Calculated properties

At the self-consistent phonons (a learned potential corrected by r2SCAN+rVV10, on DFT's structure as the potential relaxed it when warm) level, orthorhombic GeIrSe [No. 29] shows a volume at 300 K from SCPH with an r2SCAN-corrected machine-learned potential of 18.02 Å^3/atom and a degree of anharmonicity at 300 K (SCPH, machine-learned potential corrected to r2SCAN+rVV10) of 0.30.